formula & space group & case & functional & remark & result \\
\hline
amorphous InGaZnO_x (In/Ga/Zn molar ratio 1/4/1) & - & Ga atom (bonded to 5 O; 3.53 Å from the defect) at an O vacancy holding one H (charge -1; as H on metal; the missing O was bonded to 3 Ga and 1 Zn; nearest metals Ga at 1.5 Å, Ga at 1.8 Å, Zn at 2.2 Å, Ga at 2.4 Å and Zn at 3.4 Å) & r2SCAN meta-GGA & such values missed their lab check; a learned potential made the glass; it may ionize in a larger cell; metals trap two of the electrons, and in HSE06 such forms are almost never as stable as charge +1 & ⁷¹Ga C_Q 12.7 MHz; η$_Q$ 0.50 \\
zinc-blende GaAs & F-43m & Ga on As's site next to a vacancy of As, net spin 0 μB at charge +1 and 1 μB at charge 0, in a metastable form at charge 0 & HSE06 hybrid DFT & such values missed their lab check & emission FWHM at 0 K for hole capture in charge state 0 0.10 eV \\
gaseous Co(C2H4)2 & - & name: bis(ethylene)cobalt & G0W0@ωB97X-D3(BJ)//ωB97X-D3(BJ) & not checked against measurements; spin-contaminated & vertical ionization energy from occupied level 19 (counted from the HOMO, degenerate levels as one) 24.1 eV \\
amorphous SiC:H dielectric whose H atomic fraction is 42% (represented by Si$_{40}$C$_{44}$H$_{60}$) & - & reaction Si-Si + HBr → Si-Br + H-Si of one molecule with one Si-Si bond, one typical scissile bond of 2.31 Å, first coordination shell of the attacked Si: 1 H, 2 C, 1 Si, of the leaving Si: 2 C, 2 Si at 103°, 113° and 114° from the bond & r2SCAN+rVV10 & the glass is a bond-switching model & ΔZPE of the pre-reaction complex (vs. free molecule + bare glass) 0.05 eV; change in zero-point energy on reaction (from the free molecule and the empty glass) 0.10 eV \\
IrAl & Pm$\bar{3}$m, no. 221 & silicon atoms randomly occupying aluminum lattice sites, 24% of Al sites, equivalent to 11.8 per 100 total lattice sites, no thermal vibrations, isotropic average & LDA + Kubo-Greenwood on PBEsol geometries & the extrapolation to zero broadening is over 20% unsure; may be somewhat high, as the method gives the perfect crystal a resistivity too; a cell changed shape, which a film might not allow & ρ$_0$ 8.1 uOhm cm; residual resistivity per unit defect concentration 0.69 μΩ cm per % of sites \\
(2×1)-reconstructed Si(100) surface with each dimer atom capped by a single H & - & band of the rock of CH3 bonded to C (mixed with the skeletal bend at Mo bonded to three N and Si; skeletal bend at C bonded to three C and N; the 4th highest in wavenumber of 5 such; one mode per cell) at the reacting site after the step Si-H* + Mo(NtBu)2(NMe2)2 → Si-Mo(NtBu)2(NMe2)* + HNMe2, 1.2 nm² surface cell & rev-vdW-DF2 & the product may have lower forms & harmonic frequency 527 cm^-1 \\
clean ($\bar{1}$11) face of HfO$_2$ in the monoclinic phase & - & Mo atom (bonded to O and 4 Cl, and to O of the surface) of intact adsorbed MoOCl4, areal coverage of 0.76 per square nanometer & r2SCAN ΔSCF on r2SCAN+rVV10 geometries & not checked against measurements; less sure for a transition metal in a compound & ΔE$_{IS}$(Mo 3d5/2) relative to Mo bonded to O and 4 Cl in gaseous MoOCl$_4$ -0.71 eV \\
gas-phase dissociative electron attachment e⁻ + ZrCp(OH)2 → Zr(OH)2⁻ + Cp & - & - & CCSD(T)//ωB97X-D3(BJ) & not checked against measurements & 0 K thermochemical threshold energy 3.99 eV \\
rearranged form of amorphous InGaZnO4 with OH, then modified (OH replaced by F: 3.4 per nm²) & - & recoil ejection of InF from the surface, kick along the outward normal to the group InF as a whole, which has 4 In-O and 1 In-F bonds to the surface and whose In lies 1.99 Å below the highest atom, 1.16 nm² cell at 0 K & r2SCAN+rVV10 on r2SCAN geometries & not checked against measurements; a learned potential made the glass & energy cost of removing a neutral InF group with both fragment and surface held rigid 8.53 eV \\
In-Ga-O in the amorphous phase (In:Ga at. ratio 2:1) & - & Ga atom (bonded to 4 O; 2.79 Å from the defect) at an O vacancy (charge +2; the missing O was bonded to 1 In and 2 Ga; nearest metals Ga at 2.1 Å, In at 2.2 Å, Ga at 2.6 Å, Ga at 2.8 Å and In at 3.6 Å) & LAK on r2SCAN geometries & such values missed their lab check; a learned potential made the glass; includes a lasting rearrangement of the glass; the sign means little, as η is near 1 & ⁷¹Ga C_Q 20.5 MHz \\
gas-phase dissociative electron attachment e⁻ + PtCpMe3 → PtMe3 + Cp⁻ & - & - & r2SCAN-D4//ωB97X-D3(BJ) & not checked against measurements & 0 K thermochemical threshold energy 1.31 eV \\
alpha-quartz SiO2 & P3221 & S on O's site next to a vacancy of O, charge +1, spin 1/2, about C1 symmetry, nucleus: O with 2 Si at 1.61 Å, 1.61 Å from the atom with the most spin & HSE06 hybrid DFT & this charge is never the stable one & atomic p spin population ρ$_p$ (PAW sphere) 0.035 electrons \\